## Al6ZnAg (space group Amm2, No. 38)
r2SCAN results
elastic modulus c11: 132 GPa
elastic modulus c12: 67.4 GPa
elastic modulus c13: 77.2 GPa
elastic modulus c22: 158 GPa
elastic modulus c23: 50.9 GPa
elastic modulus c33: 153 GPa

## TiMo2B2 (space group P4/mbm)
r2SCAN results
atomic volume: 11 Å³/atom

## In3Sc2 (space group Fdd2, No. 43)
r2SCAN results
PDOS(EF) of scandium 3d orbitals per eV per atom of Sc: 1.16
PDOS(EF) of indium 5s orbitals per eV per atom of In: 0.037
PDOS(EF) of indium 5p orbitals per eV per atom of In: 0.27

## HoSm3O6 (space group R-3, No. 148)
r2SCAN results
⟨q_Bader⟩(Sm): 2.16 e
⟨q_Bader⟩(Ho): 2.15 e
⟨q_Bader⟩(O): -1.44 e

## Cs2Mg2S3 (space group C2/m)
r2SCAN+rVV10 results
E_above_hull: 22 meV/atom
cohesive energy: 3.64 eV per atom
ρ_calc: 3.34 g/cm^3

## Mg5TiIn2 (space group Amm2)
r2SCAN results
modulus of rigidity: 28.8 GPa
Young's modulus: 73.1 GPa
Poisson's ratio σ: 0.27
ρ_calc: 3.91 g/cm^3
bulk modulus B: 52.4 GPa
universal anisotropy index (5G_V/GR + KV/KR − 6): 0.15

## Zn3GdAs3 (space group P63/mmc, No. 194)
r2SCAN results
maximum spin moment within an atomic sphere: 7.00 μ_B
min E(other magnetic orders) − min E(altermagnetic orders): -1.7 meV per magnetic atom

## WMgSr2O6 (space group I4/m, No. 87)
r2SCAN results
ρ_calc: 6.44 g/cm^3

## Ga5Cu2Ca (space group Immm, No. 71)
r2SCAN results
⟨q_Bader⟩(Ca): 1.41 e
⟨q_Bader⟩(Cu): -0.52 e
⟨q_Bader⟩(Ga): -0.07 e

## C11H16Cl3N5Pd (space group P-1, No. 2)
r2SCAN+rVV10 results
⟨q_Bader⟩(Pd): 0.78 e
⟨q_Bader⟩(C): 0.39 e
⟨q_Bader⟩(N): -1.27 e
⟨q_Bader⟩(H): 0.17 e
⟨q_Bader⟩(Cl): -0.49 e

## AlMn8Nb3 (space group Cm, No. 8)
r2SCAN results
net spin moment: 0.0 μ_B/atom

## BiIn2La8 (space group C2/m, No. 12)
r2SCAN results
real part of the relative permittivity at 633 nm: -9.3
ε2 at 633 nm: 22